Calculated properties

ordered Mg0.125Cd0.125Zn0.75O (Cm, #8); DFT (PBEsol); mean distance from Mg to its 4 nearest neighbours 1.977 Å; mean distance from Cd to its 4 nearest neighbours 2.159 Å
w-BN(11-20) surface, 12.8 Å thin film; DFT (r2SCAN); ionization energy 6.91 eV
FePd (R-3m); MEAM (force field); elastic constant C44 30.84 GPa; Poisson's ratio (Hill average) 0.372; longitudinal speed of sound in a polycrystal 4.863 km/s; transverse speed of sound in a polycrystal 2.198 km/s; elastic Debye temperature 308.5 K
Janus PtSSe (P3m1), sheet, 1 layer; DFT (PBEsol) (remark: doubtful); electron affinity 4.64 eV